First-principles data

Within r2SCAN, substitutional N on an O site with added H near the amorphous Al2O3/amorphous InGaZn4O7 interface (0.3 Å deep in a-Al2O3, measured from interface 1) (remark: one site in one model; not checked against measurements) is found to have a hydrogen binding energy with respect to interstitial H 6.9 Å into amorphous InGaZn4O7 (positive = bound), Fermi level at the valence-band maximum of amorphous InGaZn4O7 of -0.08 eV, a H dissociation energy to interstitial H 6.9 Å into a-InGaZn4O7, EF at mid-gap of a-InGaZn4O7 of 0.39 eV and a binding energy versus interstitial H 6.9 Å into amorphous InGaZn4O7, positive if bound, n-type limit with EF at the a-InGaZn4O7 CBM of 0.39 eV.